(101) Au2SiTe4 surface (space group I-42m), 10.4-Å-thick slab by r2SCAN+SOC (remark: doubtful: it includes the strain energy of another functional's geometry) => surface energy σ 0.22 J/m^2
(110) RbAlS2 surface (space group Ama2), 10.5-Å-thick slab by r2SCAN meta-GGA => mean nearest-neighbour (NN) spacing 2.454 Å, film thickness t from the outermost nuclear positions 10.16 Å, shortest interatomic distance 2.075 Å
Cs4AsP5 (space group Cm) by vdW-DF3-opt1 => computed band-gap energy 0.62 eV
CoC14N2H18O5 (space group Pm), P substituting for O (site 1 of 5), 1 in 5 by r2SCAN+rVV10 => lattice parameter a 6.544 Å, lattice parameter b 7.210 Å, c-axis lattice parameter 10.75 Å, average distance from the dopant site to its nearest neighbor 1.725 Å, relative change in mean atomic volume 12.07 %
Ir5Al (space group Cmmm), substitutional Pt impurity at the Ir site (site 1 of 3), 1 out of 30 by r2SCAN meta-GGA => substitution energy E_sub -0.24 eV
(001) Co3Si surface (space group Cmcm), 10.9-Å-thick slab by HSE06 hybrid DFT => computed band-gap energy 0.00 eV; vs measured: bulk Co3Si (phase not stated): band gap 0 eV (metallic, no gap)
Zr2Sn2S7Se (space group Pm), neutral S vacancy (site 5 of 5), 24-atom supercell by optB88-vdW => computed widest gap in the density of states around EF 0.598 eV, computed energy separation between the highest filled and lowest empty states 0.598 eV
Sr2CaI6 (space group C2/m) by PET-MAD-S 1.6+D3(BJ) (machine-learned potential) => K0 12 GPa
TiTa2Nb5 (space group I4/mmm), neutral Ti-on-Nb antisite (next to 8 Nb), 32-atom supercell by TASK => density of states N(E) averaged over approximately EF ± 0.4 eV 1.413 states/eV per atom
PtBiSb (space group P213), neutral Sb-on-Bi antisite, 24-atom cell, chemical potentials of the pure elements by r2SCAN meta-GGA => formation enthalpy -0.33 eV
Nb2MoNi (space group P4/mmm) by r2SCAN meta-GGA => density of states N(E) averaged over approximately EF ± 0.2 eV 0.927 states/eV per atom, average Fermi velocity 3.288 10⁵ m/s
CoNiInSb (space group P21), (001) surface, 15.3 Å film by r2SCAN+rVV10 => density of states N(E) averaged over approximately EF ± 0.2 eV 0.581 states/eV per atom
DyPd2In (space group Fm-3m) by PBEsol+U (remark: doubtful: the run may have ended in a false, metastable or unconverged electronic or spin state) => net magnetization 1.12 Bohr magnetons per atom
HfGe2 (hafnium digermanide) (space group P6222), (0001) face, 21.0-Å-thick slab by r2SCAN+SOC (remark: doubtful: it includes the strain energy of another functional's geometry) => surface energy σ 1.68 J/m^2
Zn2Sn2PSb3 (space group C2) by DFT (PBEsol) => lattice parameter a 13.65 Å, lattice parameter b 6.124 Å, c-axis lattice parameter 6.101 Å, D_calc 5.548 g cm⁻³, mean nearest-neighbour (NN) spacing 2.509 Å, lattice angle β of the conventional cell 116.2 degrees
MgCdZn2O4 (space group P2/m) by r2SCAN meta-GGA => lattice parameter a 5.354 Å, lattice parameter b 3.090 Å, c-axis lattice parameter 5.398 Å